Simulation summary

1L CuInP<sub>2</sub>Se<sub>6</sub> (CuInP<sub>2</sub>S<sub>6</sub> prototype), +2% biaxial strain, nonpolar reference structure in the polar cell by PBEsol (remark: not checked against measurements) -> energy difference from the polar phase 104.52 meV per 10-atom cell
1L AgSbP<sub>2</sub>Se<sub>6</sub> (CuInP<sub>2</sub>S<sub>6</sub> prototype), undisplaced configuration, polar-phase lattice constants by r2SCAN (remark: not checked against measurements; it has no polar well) -> energy difference from the polar phase -0.01 meV per 10-atom cell